When the (100) facet of LiCdPSe4 (space group I-4, tetragonal) (t_film = 9.3 Å) is calculated with HISS+SOC, the ionization energy is 6.79 eV.
We ran HSE06 on the (010) facet of ordered Mg0.25Cd0.75S0.25Se0.75 (space group Cm, monoclinic) (t_film = 6.4 Å) and found that its ionization energy is 6.49 eV.
When a 2D sheet of ordered Hf0.75Ti0.25S2 (space group R-3m, rhombohedral) (1L) is calculated with r²SCAN+D3(BJ), the ionization energy is 6.57 eV.
When the (010) facet of BiMnSe3 (space group P2_1/m, monoclinic) (t_film = 3.6 Å) is calculated with HSE06, the ionization energy is 5.48 eV.
When a 2D sheet of ordered InSe0.5S0.5 (space group P6_3mc, hexagonal) (N = 2 layers) is calculated with PBEsol+D3(BJ), the ionization energy is 5.77 eV.
When the (11-20) surface of wurtzite CdO (space group P63mc) (7.2 Å film) is calculated with r2SCAN, the ionization energy is 6.14 eV.
We ran HSE06 on the (001) surface of NiSiO3 (space group C2/c) (7.3 Å film) (remark: doubtful: the cells may differ in a second way, such as a distortion that only some of them made, so their differences needn't come from the stated change) and found that its ionization energy is 7.33 eV.
When the (100) facet of lithium thioindate (space group Pna2_1, orthorhombic) (t_film = 3.4 Å) is calculated with optB88-vdW, the ionization energy is 6.33 eV.
We ran vdW-DF-cx on the (010) facet of orthorhombic zinc germanium nitride (t_film = 6.4 Å) and found that its ionization energy is 5.89 eV.
When the (110) facet of Bi3Te2Se2 (space group C2/m, monoclinic) (t_film = 8.3 Å) is calculated with PBEsol, the ionization energy is 4.19 eV.
We ran r2SCAN on the (11-20) surface of KMnVF6 (space group P312) (8.2 Å film) and found that its ionization energy is 5.24 eV.
When the (101) facet of LaAuO (space group P4/nmm, tetragonal) (t_film = 3.5 Å) is calculated with MS-PBEl, the ionization energy is 3.72 eV.